1. Sb4STe5, neutral Sb vacancy (site 3 of 4) in a sheet, 20-atom cell: PBEsol (remark: doubtful) electron work function 5.22 eV
2. Cu1 Mg3 Y2(10$\bar{1}$0) surface (space group P6$_{3}$/mmc, hexagonal), slab thickness = 10.2 Å: r2SCAN electron work function 3.35 eV
3. Ir2 Mn1 Te6, (010)-cut slab, with a thickness of about 8 Å, orientation given in the ordered crystal's own axes: PBEsol electron work function 4.76 eV
4. Sc2MnGe2 (space group P4/mbm), (100) surface, 13.0 Å film: r2SCAN+rVV10 (remark: not the ground state) electron work function 3.40 eV
5. C2 Sb1 Sn1 Zr4(11$\bar{2}$0) surface (space group P$\bar{6}$m2, hexagonal), slab thickness = 8.4 Å: PBEsol electron work function 3.72 eV
6. Mo1 Rh4 Zr5(110) surface (space group P4/mmm, tetragonal), slab thickness = 7.0 Å: r2SCAN+SOC electron work function 4.04 eV
7. Zr5Ga3, (101) film, about 7 Å thick, with In for the outermost Ga: PBEsol electron work function 3.86 eV
8. Bi3 Mn2(0001) surface (space group R$\bar{3}$c, rhombohedral), slab thickness = 8.7 Å: r2SCAN electron work function 4.00 eV
9. Pd2Te2SeS, sheet: vdW-DF-cx (remark: doubtful) electron work function 6.01 eV
10. Cd2 Mg1 Se5 Sn2(11$\bar{2}$0) surface (space group R3m, rhombohedral), slab thickness = 6.1 Å: PBEsol electron work function 4.53 eV
11. Ti2V2Mn (space group I4/mmm), (110) surface, 8.5 Å film: v2-sregTM electron work function 4.77 eV
12. Ag1 Cu2 Mg1(100) surface (space group I4/mmm, tetragonal), slab thickness = 7.7 Å: r2SCAN (remark: doubtful: the k-mesh, or the interpolation on it, may be too coarse) electron work function 3.96 eV